First-principles data

| Formula | Functional | Remark | Energy of substitutional N relative to the lowest-energy N configuration there [eV] | Energy difference between interstitial N and the most stable state of N there [eV] |
|---|---|---|---|---|
| N diffusion along the Σ9 (221)[1-10] symmetric tilt grain boundary in fcc Cu | RPBE | the same calculation in r2SCAN missed its lab check | 0.34 | 0.00 |
| intergranular diffusion of nitrogen along the Σ3(112)[1-10] symmetrical tilt boundary of bcc tungsten | DFT (r2SCAN) | this method missed its lab check | 2.18 | 0.00 |